Simulation summary

Compound  System  Theory  Remark  Mean ICOHP for Cl-Ti pairs where the added Cl binds to 1 Ti [eV]  Mean ICOBI per Cl–Ti bond, added Cl with 1 Ti neighbours
hydroxylated anatase TiO2(001) (4.7 terminal OH nm⁻²) after exchange of 4.7 OH nm⁻² for Cl  periodic surface cell, 1.28 nm² in area  r2SCAN+rVV10  from a provisional projection  -4.87  1.04
Cl-covered TiN(100) at a coverage of 5.6 Cl atoms/nm², starting from the clean surface  periodic surface cell, 0.71 nm² in area  r2SCAN+rVV10  from a provisional projection  -4.84  0.97